[r²SCAN+rVV10] amorphous HfO2 with 6.7 OH/nm², reaction O-H* + Hf(NMe2)4 → O-Hf(NMe2)3* + HNMe2 (Hf(NMe2)4 = tetrakis(dimethylamido)hafnium) at a full inhibitor layer of 1,2,4-triazole (bound by triazole + OH* → C2H2N3* + H2O; 4.2 per nm²), 1.19 nm² cell (remark: not checked against measurements; one patch of a glass that a learned potential made): transition-state energy relative to the separated reactants = -0.07 eV, surface reaction barrier starting from the adsorbed state = 1.26 eV, transition-state energy difference between the inhibited and uninhibited surfaces (inhibited − uninhibited, each at its best site) = 1.98 eV
[DD-PBE0] amorphous indium gallium zinc oxide (In:Ga:Zn = 1:1:4 in atomic ratio) with interstitial fluorine, at a site where it rests at charge -1 as a fluoride ion, with F bonded to Zn at 1.96 Å, Zn at 2.03 Å, Fermi level at the conduction band minimum, against ½F2 (remark: a learned potential made the glass; not checked against measurements; one site in one model): defect formation energy E^f[X^q] for q = -1 = -3.53 eV
[r²SCAN+rVV10] vacancy-compensated Ca-doped Pca2₁ Hf0.5Zr0.5O2, Ca on 3.12% of cation sites and vacancies on 1.56% of O sites, (111) film at +3% biaxial strain, one quasi-random Zr16Hf15CaO63 cell, uniform polarization reversal with the polar and spacer layers swapping roles (remark: this method missed its lab check; real films switch at far lower fields): forward intrinsic coercive field (maximum-slope estimate from the switching path) = 11.6 MV/cm, theoretical intrinsic coercivity from the steepest slope of the polarization-reversal path, backward = 10.7 MV/cm
[r²SCAN + T-matrix] cubic diamond (C), vanadium on a lattice site, neutral, 1 unpaired electron (remark: not checked against measurements; leaves out scattering by the defect's spin or reorientation; rough, as its electronic state depends on the k-points): resonant frequency of phonon–defect scattering = 5.9 THz
[r2SCAN meta-GGA] TiSi2 (Cmcm), off-center substitutional H at the Si site, the 4c Si site whose nearest neighbor is Si at 2.51 Å: relaxation volume in a 216-site supercell = -4.1 Å³, separation between the defect atom and its nearest Si neighbour = 1.92 angstrom, H defect-atom offset from the site center, Δr = 1.33 angstrom, Bader charge of the H defect atom = -0.46 e
[r2SCAN meta-GGA] amorphous In-Ga-Zn oxide (In:Ga:Zn = 1:1:2), O atom (bonded to 1 In, 1 Ga and 1 Zn; 2.95 Å from the defect) at interstitial H (charge -1; as a hydroxyl; nearest metals Ga at 2.4 Å, In at 2.7 Å, In at 2.8 Å, Zn at 3.0 Å and In at 3.0 Å) (remark: not checked against measurements; a learned potential made the glass; it may ionize in a larger cell; metals trap two of the electrons, and in HSE06 such forms are almost never as stable as charge +1; includes a lasting rearrangement of the glass; without the cell's charged background, about 0.2 eV higher per unit of positive charge; with the core hole its sign may differ): O 1s binding energy shift in the initial-state approximation, relative to the O mean in the pristine film = -0.41 eV, O 1s binding energy shift in the initial-state approximation, relative to the same atom without the defect = 0.15 eV
[RPBE ΔSCF on r²SCAN+rVV10 geometries] clean Ru(0001), surface Ru atom (bonded to 9 Ru, and to C and Ga of the adsorbate; 0.1 Å above the adsorbate-free surface's top heavy atom; one of 3 alike) beside intact adsorbed GaEt3, coverage 0.99 per nm² (remark: its lab check passed, but had no case like this; at best metastable, as a reacted form is lower): Ru 3d5/2 XPS peak position on a Fermi-referenced binding-energy scale calibrated with one measured line = 279.72 eV, EB(Ru 3d5/2) − EB(substrate Ru 3d5/2) = -0.27 eV
[RPBE ΔSCF on r²SCAN+rVV10 geometries] gaseous tetrakis(dimethylamido)molybdenum (Mo(NMe2)4), C atom (bonded to 3 H and N; one of 8 alike), isolated molecule (remark: its lab check passed, but lacked some of these elements): vacuum-referenced C 1s core-level binding energy calibrated against one experimental peak = 290.49 eV, C 1s core-level shift with respect to C bound to 4 H atoms in gaseous CH4 = -0.35 eV
[HISS] amorphous indium gallium zinc oxide (In:Ga:Zn = 2:1:1 in atomic ratio) with interstitial oxygen, at a site where it rests at charge 0 as a peroxide ion, with O bonded to In at 2.19 Å, In at 2.19 Å, and O bonded to Zn at 1.94 Å, Zn at 2.04 Å, Fermi level at the conduction band minimum, against ½O2 (remark: a learned potential made the glass; not checked against measurements, and a related check on crystals missed; one site in one model): defect formation energy E^f[X^q] for q = 0 = 0.67 eV, defect formation energy E^f[X^q] for q = -2 = -1.95 eV
[binary-encounter-Bethe (BEB) theory on Hartree-Fock orbitals with an ωB97M-V threshold] gaseous AlHBr2, name: dibromohydridoaluminium (remark: not checked against measurements): total electron-impact ionization cross section at 100 eV = 10.1 Å², total electron-impact ionization cross section at 200 eV = 7.47 Å², total electron-impact ionization cross section at 500 eV = 4.14 Å², total electron-impact ionization cross section at 1000 eV = 2.45 Å²
[rev-vdW-DF2] P2 adsorbed on Rh(111) (remark: a pose with a barely broken bond is lower; some starts fell apart, so it may be short-lived): shortest P-Rh distance (adsorbate P, surface Rh) = 2.21 angstrom, d(P–P) in the adsorbate = 2.28 angstrom
[PBE0-D3(BJ) on r²SCAN+rVV10 geometries] phosphosilicate glass with one P to eight Si (modelled as Si32P4O74), reaction Si-O + HCl → Si-Cl + H-O of one molecule with one Si-O bond, at one 1.63 Å bond picked for a low transition state, with the attacked Si bonded to 4 O, and the leaving O to 2 Si at an angle of 127° to the bond (remark: not checked against measurements; the glass is a bond-switching model): initial-state energy (molecule next to the bond) referenced to the free gas and the bare glass = -0.36 eV
[LAK ΔSCF on r²SCAN geometries] amorphous HfO2 between TiN(001) electrodes with 5.2 more O per nm², added O atom (bonded to 1 Ti at 1.80 Å and 2 Hf at 2.17 to 2.24 Å; 1.8 Å into the amorphous HfO2 from the electrode's outer plane) at interstitial O (1.8 Å into the amorphous HfO2 from the electrode's outer plane) in a stack (remark: atoms' shifts narrowly missed their lab check; one small model of the interface; the stack has a lower, rebuilt form; includes a wider rearrangement of the stack; atoms move off their sites; the shift's zero is unsure by a few tenths of an eV): O 1s binding energy shift with respect to the average in defect-free amorphous HfO2 at 3–5.5 Å from the metal = -0.21 eV
[r2SCAN meta-GGA] TiAl (P4/mmm), one H atom captured by the Ti monovacancy, H next to 3 Ti and 2 Al (remark: run without spin, though r2SCAN would give the crystal moments): lowest of the three local vibrational mode energies of H (host atoms fixed) = 54 meV, second-lowest of the three local vibrational mode energies of H (host atoms fixed) = 129 meV, highest vibrational mode energy ħω of H (host atoms fixed) = 162 meV
[ωB97X-D3(BJ)] gaseous RuH4⁺, doublet, rearranged, cation of: ruthenium tetrahydride: E_ZPE = 0.822 eV, lowest vibrational frequency in the harmonic approximation = 385 cm-1, maximum harmonic vibrational wavenumber = 2657 cm-1
[HSE06 hybrid DFT] extra H atom at an interstitial site near the amorphous Al2O3/amorphous In3GaZn2O8 interface, 3.2 Å into the amorphous Al2O3 from interface 1, bonded to 1 O at charge +1, bonded to 2 Al + 1 Zn at charge -1 (remark: one site in one model; one charge is only metastable; its depth differs with its charge; this method missed its lab check): thermodynamic transition level ε(+1/-1) relative to the valence band maximum of amorphous In3GaZn2O8 = 3.86 eV, thermodynamic transition level (+1/-1), energy below the conduction band minimum of amorphous In3GaZn2O8 = -1.60 eV, thermodynamic transition level ε(+1/-1) relative to the valence band maximum of amorphous Al2O3 = 3.85 eV, thermodynamic transition level (+1/-1), energy below the conduction band minimum of amorphous Al2O3 = 1.59 eV